{"compound": "hafnium tin oxide (HfSnO4)", "space_group": "Pmmm", "system": "point defect La_Hf (site 2 of 2), on 1 of 4 sublattice sites", "method": "MACE-MPA-0 (machine-learned potential)", "substitution energy E_sub [eV]": 3.5}
{"compound": "calcium palladium silicide (CaPd3Si2)", "space_group": "Imm2", "system": "point defect Y_Ca (site 2 of 2), on 1 of 6 sublattice sites", "method": "MACE-MPA-0 (machine-learned potential)", "substitution energy E_sub [eV]": -0.2}
{"compound": "MgB7", "space_group": "Imma", "system": "Sc substituting for Mg (12-fold site), 1 in 4", "method": "DFT (LDA)", "remark": "doubtful: it includes the strain energy of another functional's geometry", "substitution energy E_sub [eV]": -0.8}
{"compound": "intermetallic Ca4MgAu", "space_group": "F-43m", "system": "point defect Al_Mg, on 1 of 4 sublattice sites", "method": "DFT-r2SCAN", "substitution energy E_sub [eV]": -0.2}
{"compound": "intermetallic Ti2Sn", "space_group": "P63/mmc", "system": "point defect Si_Ti (11-fold site), on 1 of 24 sublattice sites", "method": "DFT-r2SCAN", "substitution energy E_sub [eV]": 1.7}
{"compound": "Cs2Ba3Cu2Sb2S10", "space_group": "P-1", "system": "point defect Te_S (site 1 of 5), on 1 of 20 sublattice sites", "method": "DFT-HSE06", "substitution energy E_sub [eV]": 0.7}
{"compound": "CoPt5", "space_group": "P-62m", "system": "Au substituting for Pt (next to 2 Co and 10 Pt), 1 in 30", "method": "optPBE-vdW", "remark": "doubtful: it includes the strain energy of another functional's geometry", "substitution energy E_sub [eV]": 0.4}
{"compound": "intermetallic AgZnGa", "space_group": "I4mm", "system": "point defect Al_Zn, on 1 of 9 sublattice sites", "method": "DFT (LDA)", "remark": "doubtful: it includes the strain energy of another functional's geometry", "substitution energy E_sub [eV]": 0.0}
{"compound": "intermetallic Fe2NiGa", "space_group": "I4/mmm", "system": "point defect Hg_Ga, on 1 of 9 sublattice sites", "method": "DFT-PBEsol", "substitution energy E_sub [eV]": 2.0}
{"compound": "lanthanum palladium indium silicide (La2Pd4InSi3)", "space_group": "P-4m2", "system": "point defect Au_Pd (site 3 of 3), on 1 of 16 sublattice sites", "method": "DFT-r2SCAN", "substitution energy E_sub [eV]": 0.4}
{"compound": "intermetallic Mg7Ga4", "space_group": "P-6m2", "system": "point defect Pb_Ga (11-fold site), on 1 of 12 sublattice sites", "method": "DFT-r2SCAN", "substitution energy E_sub [eV]": 0.4}
{"compound": "In5AlP5Sb", "space_group": "P3m1", "system": "point defect S_P (site 2 of 5), on 1 of 15 sublattice sites", "method": "DFT-HSE06", "remark": "doubtful", "substitution energy E_sub [eV]": 0.5}